{"formula": "RhIr", "sg": "P-6m2", "xc": "DFT (PBEsol)", "computed band gap Eg [eV]": 0.00}
{"formula": "Ag8B3C", "sg": "Pm-3m", "xc": "PET-OMAD-S (machine-learned potential)", "remark": "doubtful: the cell and its end members may not have kept one structure", "Ag2B–Ag2C mixing energy (Fm-3m endmembers as reference) [meV atom⁻¹]": -7.503}
{"formula": "AuAgBa2O4", "sg": "C2/m", "xc": "SCAN+rVV10", "remark": "doubtful: it includes the strain energy of another functional's geometry", "E_form [eV per atom]": -1.75}
{"formula": "ordered Na1.5Li0.5SrSe2", "sg": "Cm", "xc": "HSE06 hybrid DFT", "directionally averaged hole effective mass (harmonic mean) [m0]": 0.688, "GH [GPa]": 19.06, "Hill-averaged Young's modulus [GPa]": 47.53, "highest phonon frequency at q = 0 for the cell used in the calculation [cm⁻¹]": 304.0, "Li2SrSe2–Na2SrSe2 mixing energy (P-3m1 endmembers as reference) [meV atom⁻¹]": 15.48, "Poisson's ratio (Voigt–Reuss–Hill average)": 0.247}
{"formula": "Al4Ni3Ru", "sg": "P4/mmm", "xc": "HSE06 hybrid DFT", "bulk modulus [GPa]": 182}
{"formula": "HfGe3O8", "sg": "P2/m", "xc": "DD-PBE0", "computed band gap Eg [eV]": 4.04}
{"formula": "ordered RaMg2Se1.5S1.5", "sg": "C2", "xc": "revM06", "remark": "doubtful: it includes the strain energy of another functional's geometry", "RaMg2S3–RaMg2Se3 mixing energy (Immm endmembers as reference) [meV atom⁻¹]": 0.993}
{"formula": "ordered RhBiSe0.75S0.25", "sg": "R3", "xc": "r2SCAN meta-GGA", "mean atomic volume [Å³ per atom]": 20.9}